Calculated properties

With rev-vdW-DF2, we obtain for the reaction Si2Cl6* → 2 SiCl3* on Co/Si-terminated CoSi(100) precovered with 6.8 Cl per nm² (1.17 nm² cell) (remark: this method missed its lab check on clean surfaces' barriers; the layer rearranges into a higher form than its reference, and a lower one may exist; only an estimate, as no saddle converged) a transition-state energy relative to the adsorbed reactant of 3.54 eV and an apparent activation energy relative to the gas-phase reactant of 3.07 eV.
Calculations on *Mo(CH₂CHCH₂)₄ → *Mo(CH₂CHCH₂)₃(CH₂CHCH) + *H on Mo(110) predosed with hydrogen to 11.4 atoms nm⁻² (1.75 nm² cell) with rev-vdW-DF2 (remark: this method missed its lab check on clean surfaces' barriers) yield a transition-state energy relative to the adsorbed reactant of 0.34 eV.